DFT results

Ni(acac)2 adsorbed on bare NiSi(010), in the setting Pnma, whose b is the shortest axis (molecularly adsorbed at 0.44 per nm²) was studied in rev-vdW-DF2 (remark: the thin slab distorts; the surface is metastable, as it has a lower form), where its shortest O_ads–Si_surf bond distance equals 1.74 Å.